Calculated properties

Task: estimate the DFT (r2SCAN) result for rhombohedral ZrTaC$_{2}$ (R-3m, #166) (+2% [0001] uniaxial strain).
Answer: density of states N(E) averaged over approximately E$_{F}$ ± 0.2 eV 0.271 states/eV per atom and Fermi-surface average of v$_{F}$ 7.718 10⁵ m/s

Task: estimate the DFT-PBE result for rock-salt titanium mononitride.
Answer: density of states N(E) averaged over approximately E$_{F}$ ± 0.2 eV 0.424 states/eV per atom, Fermi-surface average of v$_{F}$ 7.035 10⁵ m/s, Voigt–Reuss–Hill shear modulus 185.0 GPa, E$_{VRH}$ 453.5 GPa, elastic stiffness coefficient c$_{11}$ 571.1 GPa and elastic stiffness coefficient c$_{12}$ 128.0 GPa
As measured, it has a shear modulus of 210 GPa (polycrystal, 298 K), a Young's modulus of 450 GPa (298 K), a C11 of 625 GPa (cubic) and a C12 of 165 GPa (cubic).